DFT results

r2SCAN meta-GGA run on intermetallic Ca₄RhAu₃ [R-3m, no. 166], neutral Rh antisite on the Au site (RhAu) (14-fold site), 32-atom supercell, referenced to the pure elements (remark: doubtful) finished: formation energy E_f = 0.85 eV
PET-OMAD-S (machine-learned potential) run on Y₂GeCl₂, neutral missing Y atom (VY) in a sheet, 45-atom supercell, referenced to the pure elements finished: formation energy E_f = 4.33 eV